Simulation summary

Calculations on the aqueous cleavage of the Si-O bond of the silicon oxynitride cluster model Si(NH2)2(OH)-OSiH3 by HF2⁻ with NH4⁺ (3 extra explicit H2O, [preassociated etchant] = 1 M, associative mechanism) with B3LYP-D4/C-PCM (remark: this method missed its lab check; probably overstates the barrier, as another protonated group would leave first) yield a ΔG at 25 °C from the lower to the upper of the two points defining the ωB97M-V barrier of 86.1 kJ mol⁻¹.
With B3LYP-D4/C-PCM, we obtain for the aqueous cleavage of the Sc-O bond of ScCl2(H2O)-OSc(OH)2(H2O) (a cluster model of Sc2O3) by H3PO4 (3 further explicit waters, etchant at 1 mol/L, a path on which the metal first binds the new group) (remark: this method missed its lab check; the metal has fewer neighbors than in many solids, so may react far more easily than its film; the metal may hold too few waters; ωB97M-V's barriers on metals are below measured ones; forms with a further bridge, which can be much lower, were left out) a ΔG at 25 °C from the lower to the upper of the two points defining the ωB97M-V barrier of 39.6 kJ mol⁻¹.
Calculations on the aqueous cleavage of the Si-O bond of Si(NH2)(OH)2-OSiH3 (a cluster model of silicon oxynitride) by two HF (3 further explicit waters, etchant at 1 mol/L, its parts already together, associative path) with B3LYP-D4/C-PCM (remark: this method missed its lab check; probably overstates the barrier, as another protonated group would leave first) yield a ΔG at 25 °C from the lower to the upper of the two points defining the ωB97M-V barrier of 50.2 kJ mol⁻¹.
Calculations on the rupture of the Si–N linkage upon HF2⁻ attack on SiF3–NHSiH3 (a molecular model of silicon nitride) in aqueous media (1 M etchant, 2 more waters treated explicitly, associative channel) with B3LYP-D4/C-PCM (remark: this method missed its lab check; a deeper minimum may come first, from which it would be higher; ωB97M-V's Si-N barriers are far below those from measured etch rates) yield a ΔG at 25 °C from the lower to the upper of the two points defining the ωB97M-V barrier of 30.9 kJ mol⁻¹.
With B3LYP-D4/C-PCM, we obtain for the aqueous cleavage of the Si-N bond of SiF3-NHSi(OH)3 (a cluster model of silicon nitride) by acid hydrolysis with H3O⁺ (3 further explicit waters, etchant at 1 mol/L, associative path) (remark: this method missed its lab check; ωB97M-V's Si-N barriers are far below those from measured etch rates) a ΔG at 25 °C from the lower to the upper of the two points defining the ωB97M-V barrier of 47.8 kJ mol⁻¹.
With B3LYP-D4/C-PCM, we obtain for HF-mediated Si–N bond cleavage in the SiF3-N(SiH3)2 cluster model of SiN_x in water (1 M etchant, 4 more waters treated explicitly, associative channel) (remark: this method missed its lab check; rough, as its top isn't a saddle; ωB97M-V's Si-N barriers are far below those from measured etch rates) a ΔG at 25 °C from the lower to the upper of the two points defining the ωB97M-V barrier of 34.5 kJ mol⁻¹.
With B3LYP-D4/C-PCM, we obtain for the Si–O bond-breaking reaction between the F⁻ ion and Si(OH)3-OH under aqueous conditions (1 M etchant, 4 more waters treated explicitly, associative channel) (remark: this method missed its lab check) a ΔG at 25 °C from the lower to the upper of the two points defining the ωB97M-V barrier of 72.1 kJ mol⁻¹.
Calculations on Si-H bond oxidation of SiF3-H by H2O2 together with F⁻ in water (stepwise oxidation mechanism, with 3 additional explicit waters, etchant as a preformed complex at 1 M) with B3LYP-D4/C-PCM (remark: this method missed its lab check) yield a ΔG at 25 °C from the lower to the upper of the two points defining the ωB97M-V barrier of 61.7 kJ mol⁻¹.
Calculations on Si-O bond rupture in Si(OH)2F-OH induced by OH⁻ in aqueous solution (1 M etchant, 3 more waters treated explicitly, associative channel) with B3LYP-D4/C-PCM (remark: this method missed its lab check) yield a ΔG at 25 °C from the lower to the upper of the two points defining the ωB97M-V barrier of 64.8 kJ mol⁻¹.
With B3LYP-D4/C-PCM, we obtain for aqueous peracetic acid with HF oxidizing the Ge-Ge bond of the germanium model cluster GeH2(OH)-GeH3 (stepwise oxidation mechanism, with 3 additional explicit waters, etchant as a preformed complex at 1 M) (remark: this method missed its lab check; ωB97M-V's barriers for Ge and SiGe are far above those from measured etch rates) a ΔG at 25 °C from the lower to the upper of the two points defining the ωB97M-V barrier of 83.2 kJ mol⁻¹.
Calculations on the aqueous cleavage of the Si-O bond of SiF3-OSiF3 (a cluster model of SiO2) by water (helped by H3PO4) (3 further explicit waters, etchant at 1 mol/L, associative path) with B3LYP-D4/C-PCM (remark: this method missed its lab check) yield a ΔG at 25 °C from the lower to the upper of the two points defining the ωB97M-V barrier of 18.5 kJ mol⁻¹.
With B3LYP-D4/C-PCM, we obtain for the aqueous oxidation of the Si-Si bond of Si(OH)F-Si on an edge of a ten-atom cage cut from silicon and capped with H, as on a (100) face (a cluster model of silicon) by H2SO5 (3 further explicit waters, etchant at 1 mol/L, its parts already together, multistep oxidation) (remark: this method missed its lab check; a lower path may exist) a ΔG at 25 °C from the lower to the upper of the two points defining the ωB97M-V barrier of 61.4 kJ mol⁻¹.